crystal & symmetry & method & result \\
\hline
Ba2S2Se2Zr & I4/mmm & r2SCAN+SOC & energy separation between the VBM and the split-off band 0.36 eV; VB spin splitting 0.00 meV; linear spin-splitting coefficient for holes 0.00 eV Å; conduction-electron spin splitting 0.00 meV; k-linear conduction-band spin-splitting coefficient 0.00 eV Å \\
pseudocubic P4Si3 & P-43m & r2SCAN+SOC & energy separation between the VBM and the split-off band 0.019 eV; VB spin splitting 0.00 meV; conduction-electron spin splitting 0.00 meV \\
CaCdCl6Rb2 & Fm-3m & r2SCAN+SOC & energy separation between the VBM and the split-off band 0.065 eV; VB spin splitting 0.00 meV; linear spin-splitting coefficient for holes 0.00 eV Å; conduction-electron spin splitting 0.00 meV; k-linear conduction-band spin-splitting coefficient 0.00 eV Å \\
F6ScY & Fm-3m & r2SCAN+SOC & energy separation between the VBM and the split-off band 0.032 eV; VB spin splitting 0.00 meV; linear spin-splitting coefficient for holes 0.00 eV Å; split-off gap in the conduction band 0.029 eV; conduction-electron spin splitting 0.00 meV \\
AgBaLuSSe2 & Cmcm & r2SCAN+SOC & energy separation between the VBM and the split-off band 0.22 eV; VB spin splitting 0.00 meV; linear spin-splitting coefficient for holes 0.00 eV Å; conduction-electron spin splitting 0.00 meV; k-linear conduction-band spin-splitting coefficient 0.00 eV Å \\
BaCeO3 & Pm-3m & r2SCAN+SOC & energy separation between the VBM and the split-off band 0.54 eV; VB spin splitting 0.00 meV; linear spin-splitting coefficient for holes 0.00 eV Å; conduction-electron spin splitting 0.00 meV; k-linear conduction-band spin-splitting coefficient 0.00 eV Å \\
defect chalcopyrite Ga2Te4Zn & - & r2SCAN+SOC & energy separation between the VBM and the split-off band 0.85 eV; VB spin splitting 0.00 meV; linear spin-splitting coefficient for holes 0.12 eV Å; conduction-electron spin splitting 2 meV; k-linear conduction-band spin-splitting coefficient 0.10 eV Å \\
Ag2BrHgI3 & Cm & r2SCAN+SOC & energy separation between the VBM and the split-off band 0.57 eV; VB spin splitting 0.00 meV; linear spin-splitting coefficient for holes 0.13 eV Å; conduction-electron spin splitting 0.00 meV; k-linear conduction-band spin-splitting coefficient 0.15 eV Å \\